AbC BaC-stacked ZrSSe on PtSe2, with ZrSSe ordered S-Zr-Se from the bottom, sites lettered from the bottom, anions in capitals, strained to a common lattice
functional: rev-vdW-DF2 with spin-orbit coupling
remark: not checked against measurements
E_VBM(Γ) − E_vac (top side): -5.696 eV
projected weight of the highest-energy valence band state on layer 1 from the bottom: 96 %
projected weight of the highest-energy valence band state on layer 2 from the bottom: 4 %
EC(M) − E_vac,top: -5.395 eV
contribution of layer 1 from the bottom to the conduction band minimum: 2 %
contribution of layer 2 from the bottom to the conduction band minimum: 98 %

antiparallel bilayer of boron phosphide in Ab Cb stacking, sites lettered from the bottom, anions in capitals
functional: optB86b-vdW
remark: not checked against measurements
energy of the valence band top measured from the vacuum level above: -5.315 eV
CBM energy referenced to the top-surface vacuum level: -4.884 eV

vdW bilayer of GaSe with zero twist angle and AbbA BccB stacking, under a vertical pressure of 2 GPa, sites lettered from the bottom, anions in capitals
functional: rev-vdW-DF2
remark: not checked against measurements
energy of the valence band top measured from the vacuum level above: -5.547 eV
CBM energy referenced to the top-surface vacuum level: -4.318 eV

bilayer of α-In2Se3-type Ga2Te3 (fourfold side down) in AbBcA BaAcB stacking, sites lettered from the bottom, anions in capitals
functional: r2SCAN+rVV10
remark: not checked against measurements; rough, as the gap is nearly or fully closed; a layer's own planes slip at some shifts, so it may keep its form only by symmetry
Ev relative to the top-surface vacuum level (maximum at k = 0.30 × ΓM from Γ): -5.384 eV
projected weight of the highest-energy valence band state on layer 1 from the bottom: 0.00 %
projected weight of the highest-energy valence band state on layer 2 from the bottom: 100 %
EC(M) − E_vac,top: -5.385 eV
contribution of layer 1 from the bottom to the conduction band minimum: 86 %
contribution of layer 2 from the bottom to the conduction band minimum: 14 %

an NbOI2-type monolayer of TaOClBr (Cl above, Br below), relaxed from a polar start
functional: DFT-PBEsol
remark: not checked against measurements; it has no polar well
energy of the valence band top measured from the vacuum level above: -5.709 eV
CBM energy referenced to the top-surface vacuum level: -4.866 eV

an NbOI2-type monolayer of NbOCl2, at -1% biaxial strain, relaxed from a polar start
functional: PBEsol with spin-orbit coupling
remark: not checked against measurements
valence band edge Ev(S) relative to the vacuum above the top surface: -5.924 eV
energy of the conduction band bottom at Y with the top-side vacuum level set to zero: -5.235 eV

a bilayer of H-WSeTe (Te-W-Se from the bottom) on H-WSeTe (Se-W-Te from the bottom) in AbA BaB stacking, sites lettered from the bottom, anions in capitals
functional: rev-vdW-DF2
remark: not checked against measurements
energy of the valence band top measured from the vacuum level above: -5.426 eV
CBM energy referenced to the top-surface vacuum level: -4.295 eV

6-layer WS2 in the AbA/BcB/AbA/BcB/CaC/BcB stacking order, sites lettered from the bottom, anions in capitals
functional: optB86b-vdW
remark: not checked against measurements
energy of the valence band top measured from the vacuum level above: -5.311 eV
CBM energy referenced to the top-surface vacuum level: -4.237 eV

AbC/AbC-stacked SnSSe over ZrSe2 (Se, Sn and S planes from the bottom up), sites lettered from the bottom, anions in capitals, strained to a common lattice
functional: rev-vdW-DF2 with spin-orbit coupling
remark: not checked against measurements; rough, as the gap is nearly or fully closed
E_VBM(Γ) − E_vac (top side): -5.935 eV
projected weight of the highest-energy valence band state on layer 1 from the bottom: 98 %
projected weight of the highest-energy valence band state on layer 2 from the bottom: 2 %
EC(M) − E_vac,top: -5.797 eV
contribution of layer 1 from the bottom to the conduction band minimum: 68 %
contribution of layer 2 from the bottom to the conduction band minimum: 32 %

HfSe2 monolayer supported on a polar α-In2Se3-like In2Te3 monolayer, 2×2 on √3×√3 cells, rotated by 30°, the polar layer strained to fit, the polar layer's dipole towards HfSe2, which lies on its fourfold side
functional: HSE06 on r2SCAN+rVV10 geometries
remark: not checked against measurements
valence band maximum relative to the vacuum above (at 0.43 of the way from Γ to K in the supercell's folded zone): -5.001 eV
projected weight of the highest-energy valence band state on layer 1 from the bottom: 100 %
projected weight of the highest-energy valence band state on layer 2 from the bottom: 0.00 %
E_CBM − E_vac (top-side vacuum, Γ of the supercell BZ): -4.827 eV
contribution of layer 1 from the bottom to the conduction band minimum: 0.00 %
contribution of layer 2 from the bottom to the conduction band minimum: 100 %

an antiparallel bilayer of GaSe-type InS on SnSe2 in AbC AccA stacking, sites lettered from the bottom, anions in capitals, strained to a common lattice
functional: rev-vdW-DF2 with spin-orbit coupling
remark: not checked against measurements
E_VBM(Γ) − E_vac (top side): -6.144 eV
projected weight of the highest-energy valence band state on layer 1 from the bottom: 100 %
projected weight of the highest-energy valence band state on layer 2 from the bottom: 0.00 %
EC(M) − E_vac,top: -5.459 eV
contribution of layer 1 from the bottom to the conduction band minimum: 96 %
contribution of layer 2 from the bottom to the conduction band minimum: 4 %

a CuInP2S6-type monolayer of AgLaP2S6, relaxed from a polar start, dipole pointing down
functional: DFT-r2SCAN
remark: not checked against measurements
energy of the valence band top measured from the vacuum level above: -6.661 eV
CBM energy referenced to the top-surface vacuum level: -3.912 eV

bilayer of H-MoSTe (Te-Mo-S from the bottom) on H-MoSTe (S-Mo-Te from the bottom) in AbA CbC stacking, sites lettered from the bottom, anions in capitals
functional: optB86b-vdW
remark: not checked against measurements
energy of the valence band top measured from the vacuum level above: -6.072 eV
CBM energy referenced to the top-surface vacuum level: -5.100 eV

a bilayer of SnSSe (S-Sn-Se from the bottom) on SnSe2 in AbC BaC stacking, sites lettered from the bottom, anions in capitals, strained to a common lattice
functional: HSE06 on r2SCAN+rVV10 geometries
remark: not checked against measurements
Ev relative to the top-surface vacuum level (maximum at k = 0.24 × ΓM from Γ): -6.187 eV
projected weight of the highest-energy valence band state on layer 1 from the bottom: 100 %
projected weight of the highest-energy valence band state on layer 2 from the bottom: 0.00 %
EC(M) − E_vac,top: -4.975 eV
contribution of layer 1 from the bottom to the conduction band minimum: 28 %
contribution of layer 2 from the bottom to the conduction band minimum: 72 %

a bilayer of GaSe-type GaInS2 (S-In-Ga-S from the bottom) on SnSe2 in AbC BaaB stacking, sites lettered from the bottom, anions in capitals, strained to a common lattice
functional: rev-vdW-DF2
remark: not checked against measurements
energy of the valence band top measured from the vacuum level above: -5.794 eV
CBM energy referenced to the top-surface vacuum level: -5.204 eV

a bilayer of HfSSe (Se-Hf-S from the bottom) on ZrS2 in AbC BcA stacking, sites lettered from the bottom, anions in capitals, strained to a common lattice
functional: rev-vdW-DF2 with spin-orbit coupling
remark: not checked against measurements
E_VBM(Γ) − E_vac (top side): -5.744 eV
projected weight of the highest-energy valence band state on layer 1 from the bottom: 0.00 %
projected weight of the highest-energy valence band state on layer 2 from the bottom: 100 %
EC(M) − E_vac,top: -5.455 eV
contribution of layer 1 from the bottom to the conduction band minimum: 88 %
contribution of layer 2 from the bottom to the conduction band minimum: 12 %

AlGaSSe2 in a single α-In2Se3-type layer with bottom-up stacking Se, Al, S, Ga, Se, relaxed from a polar start, fourfold metal below and sixfold above
functional: DFT-r2SCAN
remark: not checked against measurements; the polar form is unstable; another form is lower than the polar one
energy of the valence band top measured from the vacuum level above: -6.603 eV
CBM energy referenced to the top-surface vacuum level: -4.849 eV

AbA BcB-stacked Janus bilayer WSSe (Se-W-S/S-W-Se), under a vertical pressure of 1 GPa, sites lettered from the bottom, anions in capitals
functional: rev-vdW-DF2 with spin-orbit coupling
remark: not checked against measurements
E_VBM(Γ) − E_vac (top side): -4.688 eV
projected weight of the highest-energy valence band state on layer 1 from the bottom: 46 %
projected weight of the highest-energy valence band state on layer 2 from the bottom: 54 %
conduction band edge at a fraction 0.55 of the path from Γ to K with respect to the vacuum level above the slab: -3.814 eV
contribution of layer 1 from the bottom to the conduction band minimum: 67 %
contribution of layer 2 from the bottom to the conduction band minimum: 33 %

bilayer of GaSe-type GaInSe2 (Se-Ga-In-Se from the bottom) on GaSe-type GaInSe2 (Se-In-Ga-Se from the bottom) in AbbA BccB stacking, sites lettered from the bottom, anions in capitals
functional: optB86b-vdW
remark: not checked against measurements
energy of the valence band top measured from the vacuum level above: -5.864 eV
CBM energy referenced to the top-surface vacuum level: -4.838 eV

antiparallel bilayer of H-WTe2 on PtS2 in AbC AcA stacking, sites lettered from the bottom, anions in capitals, strained to a common lattice
functional: HSE06 on r2SCAN+rVV10 geometries
remark: not checked against measurements
valence band edge Ev(K) relative to the vacuum above the top surface: -4.991 eV
projected weight of the highest-energy valence band state on layer 1 from the bottom: 0.00 %
projected weight of the highest-energy valence band state on layer 2 from the bottom: 100 %
CBM energy vs. the upper vacuum level (at 0.50 of Γ→M): -4.017 eV
contribution of layer 1 from the bottom to the conduction band minimum: 92 %
contribution of layer 2 from the bottom to the conduction band minimum: 8 %

P-stacked heterobilayer of GaSe-structured AlSe over PtSe2 with the AbC AbbA stacking sequence, sites lettered from the bottom, anions in capitals, strained to a common lattice
functional: rev-vdW-DF2 with spin-orbit coupling
remark: not checked against measurements
valence band maximum with respect to the top-side vacuum level, at 0.25 of the Γ→K distance: -5.320 eV
projected weight of the highest-energy valence band state on layer 1 from the bottom: 78 %
projected weight of the highest-energy valence band state on layer 2 from the bottom: 22 %
CBM energy vs. the upper vacuum level (at 0.48 of Γ→M): -4.260 eV
contribution of layer 1 from the bottom to the conduction band minimum: 95 %
contribution of layer 2 from the bottom to the conduction band minimum: 5 %

an antiparallel bilayer of MgCl2 on PtS2 in AbC AcB stacking, sites lettered from the bottom, anions in capitals, strained to a common lattice
functional: HSE06 on r2SCAN+rVV10 geometries
remark: not checked against measurements
valence band maximum with respect to the top-side vacuum level, at 0.40 of the Γ→K distance: -6.866 eV
projected weight of the highest-energy valence band state on layer 1 from the bottom: 98 %
projected weight of the highest-energy valence band state on layer 2 from the bottom: 2 %
CBM energy vs. the upper vacuum level (at 0.46 of Γ→M): -4.252 eV
contribution of layer 1 from the bottom to the conduction band minimum: 99 %
contribution of layer 2 from the bottom to the conduction band minimum: 1 %